Computed values

HSE06 gives scandium hafnium tantalum carbide (ScHf2TaC4) [P2/m, #10] a near-Fermi-level density of states (DOS, window half-width ≈ 0.4 eV) of 0.105 states/eV per atom.
r²SCAN+SOC gives intermetallic Ca2Rh3NiGa4 [P-4m2, #115] a near-Fermi-level density of states (DOS, window half-width ≈ 0.4 eV) of 0.378 states/eV per atom.
r²SCAN-L gives Hf3CoPt2Ge3 [Amm2] a near-Fermi-level density of states (DOS, window half-width ≈ 0.4 eV) of 0.559 states/eV per atom.
HSE06 gives a neutral Al vacancy (site 4 of 5) in intermetallic La2AgAl7 [P4mm, #99] (simulation box of 40 atoms) a near-Fermi-level density of states (DOS, window half-width ≈ 0.4 eV) of 0.269 states/eV per atom.
rVV10 gives a neutral Mo-on-Cu antisite defect (next to 9 Al and 3 Mo) in intermetallic NbMoCu2Al8 [P312, #149] (simulation box of 36 atoms) a near-Fermi-level density of states (DOS, window half-width ≈ 0.4 eV) of 0.539 states/eV per atom.
N12 predicts that a Hf dopant on an Al site in nickel aluminate (NiAl2O4) [I41/amd, #141] (substituted fraction x = 1/8) has a near-Fermi-level density of states (DOS, window half-width ≈ 0.4 eV) of 0.327 states/eV per atom, a spin polarization P close to the Fermi level of -99.32 %, a total magnetization of the cell of 7 Bohr magnetons and a largest atomic spin magnetic moment of 1.434 Bohr magnetons.
LDA gives a neutral Zr vacancy (12-fold site) in Zr6GaBi2 [P-62m] (27-atom cell) a near-Fermi-level density of states (DOS, window half-width ≈ 0.4 eV) of 0.792 states/eV per atom.
rev-vdW-DF2 gives a Cl dopant on a Se site (site 6 of 7) in Ti2Pt2SSe7 [P3m1, #156] (substituted fraction x = 1/21) a near-Fermi-level density of states (DOS, window half-width ≈ 0.4 eV) of 0.386 states/eV per atom.
MS-PBEl predicts that an As dopant on a Ge site (next to 6 Os and 3 Sc) in scandium osmium germanide (ScOsGe) [P-62m, #189] (substituted fraction x = 1/9) has a near-Fermi-level density of states (DOS, window half-width ≈ 0.4 eV) of 0.335 states/eV per atom.
optB88-vdW gives AuCu4Zn4 [I4/mmm] a near-Fermi-level density of states (DOS, window half-width ≈ 0.4 eV) of 0.269 states/eV per atom.
rVV10 predicts that Sn substituting for Ge (4-fold site) in GeS [Amm2] (1 in 12) has a near-Fermi-level density of states (DOS, window half-width ≈ 0.4 eV) of 0.071 states/eV per atom.
mTASK predicts that ZrTiAs2Te2 [Imm2, #44] has a near-Fermi-level density of states (DOS, window half-width ≈ 0.4 eV) of 0.185 states/eV per atom.
r²SCAN+rVV10 predicts that a neutral Mn-on-Au antisite defect (site 3 of 5) in intermetallic MnAu12Ag3 [P4/mmm, #123] (simulation box of 32 atoms) has a near-Fermi-level density of states (DOS, window half-width ≈ 0.4 eV) of 0.310 states/eV per atom, a spin polarization P close to the Fermi level of -4.80 %, a total magnetization of the cell of 13.44 Bohr magnetons and a largest atomic spin magnetic moment of 4.456 Bohr magnetons.
r2SCAN gives intermetallic Fe2Cu4AlIn7 [C2, #5] a near-Fermi-level density of states (DOS, window half-width ≈ 0.4 eV) of 0.314 states/eV per atom, a spin polarization P close to the Fermi level of -21.03 %, a largest atomic spin magnetic moment of 2.183 Bohr magnetons and an alloy formation enthalpy from the I4/mmm parent compounds FeCu2Al4 and FeCu2In4 of 14.14 meV per atom.
SOGGA11 predicts that a neutral Ti-on-Hf antisite defect in intermetallic HfTiRh6 [P4/mmm, #123] (simulation box of 32 atoms) has a near-Fermi-level density of states (DOS, window half-width ≈ 0.4 eV) of 0.929 states/eV per atom.
MS-B86bl predicts that VZn8 [I4/mmm] has a near-Fermi-level density of states (DOS, window half-width ≈ 0.4 eV) of 0.375 states/eV per atom, a spin polarization P close to the Fermi level of 7.14 % and a largest atomic spin magnetic moment of 1.653 Bohr magnetons.
r²SCAN+SOC gives lanthanum scandium germanide (La3Sc2Ge3) [P63/mcm, #193] a near-Fermi-level density of states (DOS, window half-width ≈ 0.4 eV) of 0.987 states/eV per atom.
PBEsol+SOC predicts that Sn substituting for Al in Ir7Al [Fm-3m] (1 in 4) has a near-Fermi-level density of states (DOS, window half-width ≈ 0.4 eV) of 0.837 states/eV per atom.
PBEsol predicts that a neutral Ta vacancy in Mg5Ta3N8 [R-3m] (32-atom cell) has a near-Fermi-level density of states (DOS, window half-width ≈ 0.4 eV) of 0.304 states/eV per atom.
PBEsol gives a neutral Au vacancy (site 1 of 3) in gold zinc germanide (Au5Zn4Ge) [P4/mmm, #123] (simulation box of 40 atoms) a near-Fermi-level density of states (DOS, window half-width ≈ 0.4 eV) of 0.254 states/eV per atom.
HISS+SOC gives In8As3Sb5 [P-1, #2] a near-Fermi-level density of states (DOS, window half-width ≈ 0.4 eV) of 0.420 states/eV per atom.
PBEsol gives Ga12Al6O2N13As3 [P31m, #157] (intermediate pair configuration) a near-Fermi-level density of states (DOS, window half-width ≈ 0.4 eV) of 0.116 states/eV per atom.
rev-vdW-DF2 predicts that a neutral Pt vacancy in intermetallic NbPtCu4 [F-43m, #216] (simulation box of 24 atoms) (remark: doubtful: the average over energy may be far from the value at the Fermi level itself, and can even change the other way) has a near-Fermi-level density of states (DOS, window half-width ≈ 0.4 eV) of 0.544 states/eV per atom.
r²SCAN+SOC gives LaIrIn4 [Pmma] a near-Fermi-level density of states (DOS, window half-width ≈ 0.4 eV) of 0.388 states/eV per atom.